Within r²SCAN, Cs2SiCl3F3 (No. 42) is found to have a ρ of 3.224 g/cm³, an average nearest-neighbor distance ⟨d_NN⟩ of 2.265 Å, a cell length a of 9.461 Å, a lattice parameter b of 10.03 Å, a length of lattice vector c of 9.924 Å and an average nearest-neighbor distance for fluorine atoms of 1.672 Å.

TiSi2O6 (No. 5) was studied in GGA-PBEsol, where its ρ equals 2.503 g/cm³, its average nearest-neighbor distance ⟨d_NN⟩ equals 1.647 Å, its cell length a equals 9.404 Å, its lattice parameter b equals 4.964 Å, its length of lattice vector c equals 5.688 Å and its conventional unit cell angle β equals 91.40 deg.

Within GGA-PBEsol, ordered AlSb0.75P0.25 (No. 215) is found to have a ρ of 3.919 g/cm³, an average nearest-neighbor distance ⟨d_NN⟩ of 2.515 Å, a cell length a of 5.978 Å, an average distance between Sb and its 4 nearest neighbours of 2.642 Å and an average distance between P and its 4 nearest neighbours of 2.439 Å.